formula, symmetry, theory, remark, result
GaN/a-Si₀.₈Al₀.₂O₁.₉ interface, -, r2SCAN with hybrid band edges, a learned potential made the glass; this method failed a lab check: barrier for electrons, conduction band offset of Si₀.₈Al₀.₂O₁.₉ with respect to GaN 3.69 eV
Re on AlGaAs2(001), -, r2SCAN, -, energy per unit interface area 1.60 J/m2
cubic TiC(100) on a cubic TaN(100) substrate, -, r2SCAN+rVV10, -, ideal work of separation (W_sep) 4.50 J/m2; closest atomic contact across the interface 2.16 Å; CPD 1.42 eV
"cubic TiW(100) [bcc (100)]/cubic GaN(100) interface, fit 2", -, r2SCAN+rVV10 with HSE06 band edges, this method failed a lab check: a barrier's change between two metals on one substrate, Schottky barrier height for electrons 0.697 eV; Schottky barrier height for holes 2.31 eV
tetragonal MnAl(001)/cubic NaCl(100) interface, -, r2SCAN+rVV10 with HSE06 band edges, this method failed a lab check: a barrier's change between two metals on one substrate, Schottky barrier height for electrons 2.09 eV; Schottky barrier height for holes 4.60 eV
V(110) on Al2O3(100) (β-gallia structure), -, r2SCAN+rVV10, -, interface spacing 2.27 Å
fluorite CaF₂(110) on an orthorhombic MgGeN₂(010) substrate, -, r2SCAN+rVV10, -, ideal work of separation (W_sep) 1.08 J/m2; closest atomic contact across the interface 1.86 Å; interface dipole (ID) -2.07 eV
1L HfSe₂/Sc(0001), -, r2SCAN+rVV10 with HSE06 band edges, "the sheet didn't stay whole; this method failed a lab check: a barrier's change between two contacts, against spectra", Schottky barrier height for electrons 0.150 eV; Schottky barrier height for holes 0.986 eV
monoclinic ZnV₂O₆(001) on tetragonal TlInSe₂(110), -, r2SCAN+rVV10 with HSE06 band edges, -, valence band offset of ZnV₂O₆ with respect to TlInSe₂ -2.50 eV; conduction band offset of ZnV₂O₆ with respect to TlInSe₂ 0.133 eV
hexagonal Ta₂GaC(0001) on a tetragonal ZnF₂(100) substrate, -, r2SCAN+rVV10, this method failed a lab check: work of separation, ideal work of separation (W_sep) 2.35 J/m2
hexagonal YCu₅(0001) on a cubic GaSb(111)A substrate, -, r2SCAN+rVV10, this method failed a lab check: work of separation, ideal work of separation (W_sep) 2.09 J/m2
Mg on top of ZnS(001), -, r2SCAN, -, energy per unit interface area -1.87 J/m2
Mg2Zn2InNS4, P3m1, r2SCAN, -, D_calc 4.02 g cm⁻³; decomposition energy ΔE_d (compound minus competing phases) 36 meV atom⁻¹; cohesion energy 3.58 eV/atom; electronic density of states at the Fermi level N(E_F) 0.04 per eV per atom
cubic HfC(100) on an orthorhombic AlGaN₂(010) [wurtzite (10-10)] substrate, -, r2SCAN+rVV10, -, closest atomic contact across the interface 2.26 Å; interface dipole (ID) -0.574 eV
"PbTiO₃/SrSnO₃ interface, pseudomorphic on NdScO₃(001)", -, a dielectric-dependent hybrid with spin–orbit coupling, this method failed a lab check: barrier for electrons, conduction band offset of SrSnO₃ with respect to PbTiO₃ 0.284 eV
Fm-3m BaO(100) on Imma MgB7(010), -, r2SCAN+rVV10 with HSE06 band edges, -, valence band offset of BaO with respect to MgB₇ -1.58 eV; conduction band offset of BaO with respect to MgB₇ -0.502 eV
amorphous MgTiO3 on GaN, -, r2SCAN with hybrid band edges, a learned potential made the glass, valence band offset of GaN with respect to MgTiO₃ 1.19 eV
C15 NdPt₂(110) on a tetragonal ZnF₂(100) substrate, -, r2SCAN+rVV10, -, closest atomic contact across the interface 2.34 Å; interface dipole (ID) -1.21 eV
In0.625Al0.1875Ga0.1875As/In0.25Al0.75As on InP(001), -, HSE06 with spin–orbit coupling, -, conduction band offset of In₀.₂₅Al₀.₇₅As with respect to In₀.₆₂₅Al₀.₁₈₇₅Ga₀.₁₈₇₅As 0.668 eV; valence band offset of In₀.₆₂₅Al₀.₁₈₇₅Ga₀.₁₈₇₅As with respect to In₀.₂₅Al₀.₇₅As 0.229 eV; calculated bandgap of In₀.₆₂₅Al₀.₁₈₇₅Ga₀.₁₈₇₅As 0.856 eV; calculated bandgap of In₀.₂₅Al₀.₇₅As 1.75 eV
α-FeSi₂ on top of ZnS(001), -, r2SCAN with HSE06 band edges, this method failed a lab check: a barrier's change between two contacts on one III–V crystal; this method failed a lab check: a barrier's change between two nitrides or other such compounds on Si or Ge, Schottky barrier height for electrons 1.48 eV; Schottky barrier height for holes 1.88 eV
cubic CaO(100) on rhombohedral LiNbO₃(11-20), -, r2SCAN+rVV10 with HSE06 band edges, -, valence band offset of CaO with respect to LiNbO₃ 1.63 eV; conduction band offset of CaO with respect to LiNbO₃ 1.90 eV
"hcp Os(0001) on an α-Mg₃Sb₂(10-11) substrate, fit 2", -, r2SCAN+rVV10, this method failed a lab check: work of separation, ideal work of separation (W_sep) 2.10 J/m2
W3ReC4, P-6m2, r2SCAN, -, first-step mass gain due to Ni uptake 2.5 %
Mo(110) on InTaO₄(010), -, r2SCAN+rVV10, -, interface spacing 1.89 Å
Ta(110) on Hf-terminated SrHfO₃(010), -, r2SCAN+rVV10 with HSE06 band edges, -, Schottky barrier height for electrons 1.89 eV
Pnma HfSi(210) on P63mc AlN(11-20), -, r2SCAN+rVV10 with HSE06 band edges, this method failed a lab check: a barrier's change between two metals on one substrate, Schottky barrier height for electrons 2.52 eV; Schottky barrier height for holes 3.12 eV
Pm-3m YPd3(100) on Fm-3m MgO(100), -, r2SCAN+rVV10 with HSE06 band edges, this method failed a lab check: a barrier's change between two metals on one substrate, Schottky barrier height for electrons 3.56 eV; Schottky barrier height for holes 3.14 eV
tetragonal SiS2, I-42d, r2SCAN, -, bulk modulus K 30 GPa
monoclinic ZnWO₄(010) on a tetragonal SnO₂(100) substrate, -, r2SCAN+rVV10, -, ideal work of separation (W_sep) 0.609 J/m2; closest atomic contact across the interface 1.97 Å; interface dipole (ID) -0.976 eV
α-Li₃N(10-10) on a rhombohedral KPrO₂(10-14) substrate, -, r2SCAN+rVV10, -, ideal work of separation (W_sep) 1.21 J/m2; closest atomic contact across the interface 1.86 Å; interface dipole (ID) 0.221 eV
Fd-3m TiW(100) [bcc (100)] on Pm-3m BaSnO3(100), -, r2SCAN+rVV10, this method failed a lab check: work of separation, ideal work of separation (W_sep) 3.48 J/m2
hafnium nitride Hf₃N, "R-3m, no. 166", r2SCAN, -, bulk modulus K 157 GPa